{"compound": "Mo(acac)3 adsorbed on Mo(110)", "system": "acac: acetylacetonate", "method": "rev-vdW-DF2", "shortest Mo(adsorbate)–Mo(surface) bond length [Å]": 2.61, "closest H(ads)–Mo(surf) contact [Å]": 2.04, "closest C(ads)–Mo(surf) contact [Å]": 2.27, "closest O(ads)–Mo(surf) contact [Å]": 2.02, "largest C-C bond length inside the adsorbate [Å]": 1.51, "longest intra-adsorbate C-O bond length [Å]": 1.41}